Computed values

- a layer of atomic N on the Si-terminated MnP-type RhSi(011) surface, axes b < a < c, 5.1 N atoms/nm²: r2SCAN+rVV10 on rescaled rev-vdW-DF2 geometries (remark: the same calculation in rev-vdW-DF2 missed its lab check on pure metals; metastable, as a structure with another adatom moved lies lower) reaction energy per N atom for NH<sub>3</sub>(g) → N* + 3/2 H<sub>2</sub>(g), negative if exothermic 1.63 eV
- layer of N atoms adsorbed on stepped Ru(10-15), 4.9 N atoms per nm²: rev-vdW-DF2 (remark: this method missed its lab check on pure metals) reaction energy per N atom for NH<sub>3</sub>(g) → N* + 3/2 H<sub>2</sub>(g), negative if exothermic -0.12 eV
- a layer of atomic N on the Ni/Si-terminated NiSi(010) surface, axes b < a < c, 10.4 N atoms/nm²: BEEF-vdW on rescaled rev-vdW-DF2 geometries (remark: the same calculation in rev-vdW-DF2 missed its lab check on pure metals) reaction energy per N atom for NH<sub>3</sub>(g) → N* + 3/2 H<sub>2</sub>(g), negative if exothermic 0.30 eV
- a layer of atomic N on the W(110) surface, 10.5 N atoms/nm²: r2SCAN+rVV10 on rescaled rev-vdW-DF2 geometries (remark: the same calculation in rev-vdW-DF2 missed its lab check on pure metals) reaction energy per N atom for NH<sub>3</sub>(g) → N* + 3/2 H<sub>2</sub>(g), negative if exothermic -0.61 eV
- atomic N adlayer on the Al/Ni-terminated NiAl(110) surface, 5.7 N atoms per nm²: r2SCAN+rVV10 on rescaled rev-vdW-DF2 geometries (remark: the same calculation in rev-vdW-DF2 missed its lab check on pure metals) reaction energy per N atom for NH<sub>3</sub>(g) → N* + 3/2 H<sub>2</sub>(g), negative if exothermic 0.78 eV